First-principles data

## NbS$_{2}$ [No. 160]
rev-vdW-DF2 results
volume: 18.9 Å³ per atom

## chalcopyrite AgAlSe$_{2}$, uniaxial strain ε = +0.8% along [110]
PET-OMat-S (machine-learned potential) results
energy relative to the unstrained cell: 0.226 meV/atom
uniaxial stress, positive in tension: 0.382 GPa